Relaxed structures from a DFT study of C on As's site at the Al core of the 30° Shockley partial in AlAs (F-43m)

They can include metastable forms and reference structures, such as a clean host or a free molecule. Learned potentials proposed many of the starting structures, and made any amorphous part.

The defect in the dipole's cell (Al288As287C, charge +3), relaxed in r2SCAN:
576
Lattice="21.4726 -19.6914 0.9582 20.3661 19.6914 -0.876 0 0 16.0645" pbc="T T T"
As 12.508 9.426 -0.371
Al 14.844 10.232 -0.262
Al 28.769 10.228 -0.308
As 14.866 12.705 -0.253
As 17.217 6.144 -0.2
As 24.187 6.129 -0.154
Al 19.54 6.953 -0.164
Al 26.489 6.955 -0.204
As 19.511 9.412 -0.191
As 26.465 9.404 -0.226
Al 21.831 10.223 -0.181
As 21.832 12.682 -0.159
Al 17.204 13.508 -0.176
Al 24.147 13.496 -0.183
As 21.948 2.854 -0.067
Al 17.288 3.689 -0.126
Al 24.25 3.674 -0.073
As 17.26 15.975 -0.102
As 24.167 15.955 -0.115
Al 19.6 16.804 -0.07
Al 15.245 0.419 0.048
As 12.998 -0.459 0.13
As 19.782 -0.413 0.065
As 26.807 -0.427 0.136
Al 22.092 0.401 0.065
Al 19.908 -2.868 0.177
Al 13.019 -2.921 0.28
Al 26.897 -2.88 0.279
As 29.333 -6.948 0.395
Al 29.136 0.307 0.429
Al 10.745 -6.306 0.461
Al 31.636 -6.057 0.511
As 10.78 -3.896 0.467
As 31.633 -3.538 0.451
As 8.405 -7.023 0.591
Al 6.102 -2.904 0.702
Al 34.013 -2.871 0.76
As 6.142 -0.431 0.839
Al 3.903 0.443 0.938
As 41.225 -0.419 1.029
As 34.097 -0.391 1.068
Al 38.926 0.422 1.075
As 4.234 2.885 1.193
Al 6.598 3.685 1.266
Al 34.54 3.739 1.441
As 6.653 6.147 1.371
As 34.572 6.18 1.496
Al 8.999 6.933 1.556
Al 11.339 10.268 1.613
Al 31.877 0.485 1.673
As 11.441 2.82 1.666
As 32.237 2.898 1.695
As 13.705 6.143 1.713
Al 29.945 7.011 1.685
As 29.943 9.449 1.687
As 9.594 -0.614 1.751
Al 13.765 3.682 1.79
As 27.661 6.146 1.796
Al 16.037 6.956 1.792
As 16.018 9.42 1.758
As 22.991 9.405 1.826
Al 18.348 10.228 1.814
Al 25.304 10.218 1.791
As 18.361 12.692 1.834
As 25.298 12.672 1.811
As 25.423 2.847 1.935
As 18.462 2.863 1.907
Al 20.777 3.678 1.928
Al 27.709 3.696 1.861
As 20.708 6.134 1.855
Al 23.021 6.95 1.85
Al 20.686 13.507 1.857
As 20.734 15.97 1.929
Al 23.058 16.802 1.918
Al 21.083 -15.977 2.146
As 16.319 -0.411 2.111
As 23.273 -0.425 2.085
C 30.177 -0.369 2.08
Al 11.787 0.405 2.056
Al 18.625 0.412 2.073
Al 25.574 0.389 2.092
As 18.755 -16.814 2.176
As 21.148 -13.518 2.234
Al 23.477 -12.695 2.248
As 21.084 -3.691 2.193
Al 16.445 -2.867 2.215
Al 23.398 -2.88 2.206
Al 16.526 -12.689 2.292
As 16.528 -10.238 2.324
As 23.504 -10.231 2.281
Al 18.847 -9.418 2.28
Al 25.834 -9.408 2.329
As 18.824 -6.963 2.268
As 25.843 -6.935 2.306
Al 14.185 -6.159 2.348
Al 21.142 -6.148 2.256
As 14.145 -3.703 2.308
As 28.167 -3.606 2.289
Al 30.366 -2.4 2.262
Al 28.174 -6.09 2.376
Al 9.564 -3.015 2.392
As 30.493 -10.276 2.473
Al 11.894 -9.442 2.462
As 11.883 -6.999 2.493
As 32.828 -6.933 2.518
Al 7.24 -6.21 2.61
Al 35.171 -6.159 2.701
As 7.253 -3.759 2.661
Al 7.493 0.414 2.728
As 35.215 -3.681 2.767
Al 37.571 -2.888 2.863
As 2.824 -0.424 2.951
As 37.711 -0.416 3.046
Al 0.535 0.424 2.991
Al 35.438 0.478 3.059
As 7.817 2.823 3.26
As 35.67 2.904 3.414
Al 33.438 7.006 3.526
Al 10.189 3.59 3.607
As 10.18 6.076 3.593
As 12.508 9.423 3.64
Al 29.184 0.321 3.701
Al 31.069 3.793 3.673
As 31.122 6.218 3.673
Al 12.508 6.941 3.697
Al 28.776 10.247 3.706
As 28.874 2.795 3.836
As 14.946 2.86 3.839
As 17.211 6.137 3.817
Al 26.496 6.958 3.807
As 19.512 9.412 3.826
As 26.473 9.411 3.79
Al 14.843 10.233 3.752
Al 21.834 10.227 3.836
As 14.862 12.706 3.76
Al 17.199 13.508 3.839
Al 24.162 13.508 3.833
As 21.955 2.857 3.947
Al 17.278 3.678 3.894
Al 24.255 3.679 3.925
As 24.192 6.134 3.859
Al 19.536 6.951 3.854
As 21.843 12.689 3.858
As 17.25 15.976 3.908
As 24.213 15.973 3.9
Al 19.588 16.802 3.945
As 22.22 -16.81 4.146
As 19.815 -0.416 4.08
As 26.838 -0.411 4.076
Al 15.092 0.412 4.085
Al 22.114 0.404 4.079
Al 17.627 -15.963 4.197
Al 24.557 -15.98 4.164
Al 19.997 -12.69 4.249
As 17.614 -3.692 4.219
As 24.592 -3.688 4.23
Al 19.921 -2.871 4.193
As 12.753 -0.426 4.192
As 17.673 -13.511 4.284
As 24.628 -13.52 4.258
Al 26.964 -12.705 4.326
As 20.008 -10.233 4.284
As 26.998 -10.236 4.348
Al 15.379 -9.42 4.344
Al 22.332 -9.417 4.284
As 15.358 -6.971 4.339
As 22.317 -6.959 4.27
Al 17.668 -6.146 4.278
Al 24.642 -6.148 4.297
As 31.645 -3.512 4.316
Al 12.96 -2.879 4.3
Al 26.909 -2.865 4.253
As 13.071 -10.253 4.433
As 29.344 -6.934 4.403
Al 29.331 -9.42 4.453
Al 10.69 -6.143 4.485
Al 31.65 -6.032 4.465
As 10.646 -3.655 4.497
As 8.397 -6.996 4.607
Al 6.172 -2.902 4.714
Al 34.01 -2.888 4.768
As 6.422 -0.435 4.808
Al 4.081 0.412 4.927
As 41.185 -0.422 5.045
As 34.297 -0.409 5.062
Al 38.901 0.43 5.078
As 4.262 2.869 5.199
Al 6.614 3.675 5.264
As 6.662 6.141 5.374
Al 34.595 3.803 5.453
As 34.598 6.231 5.52
Al 32.256 0.677 5.649
Al 9.003 6.935 5.563
Al 11.337 10.277 5.616
As 11.398 2.79 5.707
As 32.275 3.057 5.689
As 13.693 6.125 5.732
Al 29.946 7.007 5.692
As 29.943 9.445 5.697
Al 13.742 3.657 5.816
Al 27.712 3.656 5.841
As 27.671 6.116 5.797
Al 16.028 6.947 5.809
As 16.014 9.414 5.772
As 22.991 9.403 5.842
Al 18.344 10.226 5.829
Al 25.304 10.214 5.806
As 18.359 12.691 5.847
As 25.293 12.667 5.832
As 18.468 2.864 5.92
As 25.422 2.85 5.941
Al 20.782 3.679 5.94
As 20.71 6.134 5.87
Al 23.023 6.948 5.864
Al 20.686 13.508 5.87
As 20.735 15.972 5.938
Al 23.06 16.807 5.921
As 30.181 -0.407 6.042
As 16.337 -0.416 6.066
As 23.309 -0.419 6.093
Al 18.636 0.411 6.059
Al 25.621 0.404 6.062
As 18.747 -16.809 6.188
Al 21.076 -15.976 6.161
As 21.141 -13.519 6.248
As 21.093 -3.684 6.214
Al 16.445 -2.871 6.214
Al 23.409 -2.874 6.22
Al 16.55 -12.663 6.309
Al 23.469 -12.695 6.264
As 16.539 -10.217 6.346
As 23.494 -10.236 6.296
Al 18.857 -9.406 6.299
Al 25.824 -9.426 6.346
As 18.831 -6.953 6.289
As 25.821 -6.961 6.321
Al 14.189 -6.164 6.346
Al 21.149 -6.141 6.273
As 14.146 -3.71 6.285
As 28.126 -3.673 6.3
Al 30.464 -2.861 6.339
Al 11.662 0.391 6.275
Al 11.895 -9.447 6.44
As 11.885 -7.006 6.437
Al 28.147 -6.143 6.39
As 30.493 -10.273 6.482
As 32.819 -6.918 6.509
Al 7.236 -6.22 6.64
Al 9.537 -3.011 6.63
Al 35.167 -6.166 6.716
As 7.231 -3.775 6.716
As 35.218 -3.688 6.777
Al 37.578 -2.893 6.881
As 2.845 -0.416 6.901
Al 0.547 0.423 6.967
Al 7.363 0.437 6.951
As 37.759 -0.425 7.083
Al 35.509 0.481 7.102
As 9.54 -0.605 7.253
As 7.778 2.857 7.297
As 35.682 2.912 7.43
Al 33.439 7.042 7.546
Al 10.165 3.609 7.636
As 10.171 6.09 7.609
As 12.504 9.429 7.65
Al 31.085 3.822 7.715
As 31.123 6.244 7.694
Al 12.503 6.947 7.71
Al 28.771 10.226 7.722
As 17.217 6.146 7.833
Al 26.499 6.939 7.813
As 19.511 9.412 7.843
As 26.47 9.391 7.801
Al 14.842 10.231 7.767
As 14.864 12.704 7.774
As 14.97 2.864 7.853
As 28.857 2.89 7.891
Al 17.289 3.69 7.907
Al 24.255 3.674 7.943
As 24.192 6.127 7.874
Al 19.541 6.953 7.869
Al 21.832 10.223 7.852
As 21.831 12.683 7.875
Al 17.202 13.507 7.855
Al 24.148 13.495 7.851
As 17.259 15.976 7.927
As 24.166 15.954 7.918
As 21.955 2.853 7.961
Al 19.601 16.804 7.962
As 19.796 -0.41 8.095
As 26.754 -0.43 8.123
Al 15.246 0.421 8.082
Al 22.112 0.401 8.084
Al 29.01 0.457 8.058
As 22.222 -16.811 8.154
Al 17.639 -15.96 8.217
Al 24.562 -15.985 8.17
As 17.601 -3.68 8.236
As 24.595 -3.693 8.246
Al 19.914 -2.865 8.207
As 12.999 -0.458 8.163
As 17.68 -13.508 8.302
As 24.628 -13.526 8.265
Al 20.002 -12.689 8.267
Al 26.966 -12.723 8.337
As 20.011 -10.233 8.302
Al 22.333 -9.419 8.303
As 22.317 -6.961 8.287
Al 24.64 -6.154 8.315
Al 17.661 -6.136 8.295
Al 13.019 -2.921 8.312
Al 26.917 -2.889 8.282
As 26.993 -10.254 8.363
Al 15.375 -9.404 8.362
As 15.346 -6.954 8.358
As 29.335 -6.961 8.422
As 31.68 -3.619 8.423
As 13.055 -10.209 8.453
Al 29.326 -9.443 8.471
Al 10.746 -6.306 8.493
Al 31.661 -6.121 8.512
As 10.781 -3.897 8.499
As 8.406 -7.025 8.623
Al 6.101 -2.905 8.735
Al 34.04 -2.905 8.786
As 6.139 -0.431 8.872
Al 3.899 0.442 8.972
As 34.287 -0.417 9.062
As 41.239 -0.419 9.063
Al 38.947 0.426 9.107
As 4.231 2.883 9.226
Al 6.595 3.682 9.298
As 6.651 6.143 9.403
Al 34.6 3.803 9.467
As 34.598 6.23 9.528
Al 32.248 0.672 9.643
Al 8.997 6.927 9.588
Al 11.341 10.25 9.645
As 11.44 2.821 9.698
As 32.279 3.05 9.712
As 13.701 6.148 9.745
Al 29.949 7.016 9.722
As 29.945 9.453 9.722
As 9.593 -0.614 9.784
Al 13.763 3.685 9.822
As 27.664 6.151 9.831
Al 16.035 6.957 9.824
As 16.015 9.421 9.79
Al 18.345 10.228 9.846
Al 25.31 10.208 9.821
As 25.3 12.665 9.842
As 18.468 2.864 9.938
Al 27.691 3.705 9.904
As 20.712 6.132 9.886
Al 23.027 6.946 9.882
As 22.994 9.402 9.857
As 18.357 12.693 9.867
Al 20.684 13.507 9.89
As 25.417 2.854 9.967
Al 20.784 3.676 9.959
As 20.731 15.97 9.964
Al 23.056 16.801 9.951
As 16.327 -0.408 10.142
As 23.285 -0.423 10.117
Al 11.785 0.405 10.088
Al 18.636 0.412 10.104
Al 25.58 0.406 10.117
As 18.756 -16.81 10.208
Al 21.084 -15.979 10.178
As 21.091 -3.686 10.224
Al 16.447 -2.865 10.246
Al 23.408 -2.879 10.237
As 30.191 -0.408 10.17
As 21.145 -13.522 10.266
Al 16.551 -12.664 10.324
Al 23.473 -12.704 10.28
As 23.494 -10.243 10.313
Al 18.857 -9.407 10.312
As 18.829 -6.954 10.3
As 25.816 -6.968 10.338
Al 21.147 -6.143 10.287
As 14.147 -3.7 10.34
As 28.113 -3.688 10.331
As 16.539 -10.219 10.356
Al 25.822 -9.434 10.361
Al 14.187 -6.156 10.38
Al 28.144 -6.161 10.41
Al 9.564 -3.016 10.424
Al 30.44 -2.884 10.385
As 30.49 -10.283 10.505
Al 11.897 -9.438 10.496
As 11.885 -6.996 10.526
As 32.829 -6.955 10.553
Al 7.242 -6.213 10.642
Al 35.172 -6.177 10.736
As 7.253 -3.762 10.693
As 35.223 -3.696 10.802
Al 7.491 0.413 10.761
Al 37.581 -2.895 10.899
As 2.82 -0.425 10.988
Al 0.531 0.422 11.034
As 37.751 -0.425 11.089
Al 35.499 0.481 11.117
As 7.816 2.822 11.293
As 35.675 2.912 11.449
Al 10.188 3.59 11.64
As 10.178 6.075 11.627
Al 33.444 7.013 11.566
Al 31.083 3.807 11.749
As 31.124 6.229 11.714
Al 12.506 6.942 11.734
As 12.503 9.425 11.684
Al 28.778 10.244 11.744
As 17.211 6.138 11.848
As 26.475 9.405 11.826
Al 14.841 10.229 11.788
As 14.859 12.703 11.8
As 14.947 2.861 11.87
As 28.851 2.887 11.926
Al 17.279 3.678 11.925
As 24.195 6.132 11.895
Al 19.537 6.95 11.884
Al 26.5 6.951 11.853
As 19.512 9.411 11.857
Al 21.834 10.225 11.867
As 21.843 12.688 11.888
Al 17.197 13.505 11.875
Al 24.163 13.505 11.863
As 17.248 15.973 11.95
As 24.213 15.971 11.931
As 21.959 2.855 11.982
Al 24.258 3.679 11.972
Al 19.586 16.8 11.982
As 19.825 -0.415 12.113
Al 15.094 0.413 12.115
Al 22.127 0.404 12.119
As 22.216 -16.812 12.182
Al 17.636 -15.962 12.235
Al 24.554 -15.984 12.199
Al 19.924 -2.87 12.225
As 12.754 -0.425 12.223
As 26.752 -0.432 12.159
Al 29.01 0.461 12.189
As 17.677 -13.509 12.318
As 24.624 -13.525 12.292
Al 20 -12.69 12.283
As 20.007 -10.234 12.318
Al 22.33 -9.421 12.319
As 22.312 -6.962 12.304
Al 24.636 -6.156 12.334
Al 17.67 -6.144 12.311
As 17.616 -3.69 12.251
As 24.588 -3.695 12.266
Al 12.961 -2.879 12.333
Al 26.91 -2.892 12.318
Al 26.96 -12.715 12.361
As 26.99 -10.249 12.382
Al 15.383 -9.416 12.378
As 15.359 -6.968 12.372
As 29.332 -6.962 12.444
As 31.678 -3.625 12.447
As 13.073 -10.247 12.469
Al 29.324 -9.442 12.49
Al 10.69 -6.144 12.519
Al 31.658 -6.125 12.537
As 10.647 -3.656 12.529
As 8.397 -6.998 12.641
Al 6.172 -2.903 12.746
Al 34.037 -2.907 12.807
As 6.422 -0.436 12.841
Al 4.08 0.411 12.961
As 34.278 -0.422 13.075
As 41.177 -0.423 13.091
Al 38.89 0.426 13.14
As 4.262 2.868 13.234
Al 6.614 3.674 13.298
As 6.661 6.14 13.409
Al 34.589 3.789 13.497
As 34.595 6.219 13.557
Al 9.003 6.932 13.599
Al 32.242 0.656 13.698
As 11.398 2.79 13.739
As 32.27 3.038 13.745
Al 29.946 7 13.744
As 29.944 9.44 13.735
Al 11.335 10.273 13.671
Al 13.742 3.656 13.848
As 13.693 6.124 13.766
Al 16.029 6.946 13.841
As 16.014 9.413 13.806
Al 25.302 10.215 13.838
As 20.709 6.134 13.901
As 27.666 6.124 13.861
Al 23.022 6.947 13.899
As 22.991 9.402 13.874
Al 18.345 10.224 13.861
As 18.36 12.689 13.88
As 25.293 12.667 13.862
Al 20.687 13.506 13.902
As 18.468 2.863 13.951
As 25.419 2.851 13.992
Al 20.781 3.678 13.974
Al 27.708 3.667 13.967
As 20.736 15.97 13.971
Al 23.061 16.806 13.953
As 16.336 -0.417 14.096
Al 18.635 0.411 14.089
As 18.742 -16.813 14.23
Al 21.073 -15.978 14.199
As 21.088 -3.687 14.247
Al 16.444 -2.872 14.246
As 23.301 -0.42 14.153
Al 25.609 0.406 14.17
As 21.139 -13.521 14.284
Al 16.547 -12.669 14.344
Al 23.466 -12.698 14.298
As 23.491 -10.239 14.33
Al 18.855 -9.41 14.333
As 18.828 -6.956 14.323
Al 21.147 -6.144 14.308
As 14.145 -3.711 14.317
Al 23.403 -2.877 14.258
As 30.192 -0.399 14.289
Al 11.662 0.391 14.306
As 16.537 -10.223 14.38
Al 25.821 -9.429 14.38
As 25.816 -6.965 14.356
Al 14.188 -6.165 14.38
Al 28.141 -6.149 14.428
As 28.114 -3.679 14.357
Al 30.451 -2.871 14.413
As 30.492 -10.277 14.522
Al 11.894 -9.45 14.478
As 11.885 -7.008 14.472
As 32.815 -6.922 14.594
Al 7.236 -6.22 14.672
As 7.231 -3.775 14.747
Al 9.537 -3.011 14.662
Al 35.166 -6.167 14.758
As 35.211 -3.69 14.83
Al 37.57 -2.895 14.924
As 2.844 -0.416 14.935
Al 0.546 0.422 15.005
Al 7.365 0.437 14.982
As 37.7 -0.425 15.132
Al 35.421 0.453 15.181
As 9.54 -0.605 15.284
As 7.78 2.857 15.329
As 35.664 2.886 15.473
As 10.172 6.089 15.644
Al 33.427 7.021 15.585
Al 10.166 3.608 15.669
As 31.119 6.205 15.735
Al 12.505 6.944 15.747
Al 31.059 3.773 15.797
As 14.969 2.862 15.884
As 28.864 2.773 15.967
As 22.224 -16.812 16.189
Al 24.563 -15.983 16.203
Al 17.622 -15.973 16.257
As 17.671 -13.52 16.337
As 24.629 -13.523 16.299
Al 19.994 -12.695 16.302
As 20.007 -10.239 16.335
Al 22.33 -9.421 16.338
As 22.316 -6.964 16.322
Al 17.657 -6.142 16.329
As 17.597 -3.685 16.269
As 24.582 -3.695 16.28
Al 26.967 -12.718 16.371
As 26.995 -10.247 16.397
Al 15.369 -9.414 16.396
As 15.342 -6.962 16.391
Al 24.638 -6.152 16.352
As 13.051 -10.226 16.487
Al 29.327 -9.432 16.508
